Ru(101̄0) at a terrace loading of 1.1 Cl/nm², etch step *RuOCl + *Cl → RuOCl2(g) (the Ru is an adatom, and takes Cl from the terrace), A = 0.92 nm² per surface cell
functional: r²SCAN+rVV10
remark: r2SCAN+rVV10's magnetism here may be an artefact
r(Ru-Cl) at the TS, bond formed: 3.23 Å
r(Ru-Cl) at the TS, bond broken: 3.43 Å
lower bound on ν‡, the imaginary frequency at the saddle point: 73 1/cm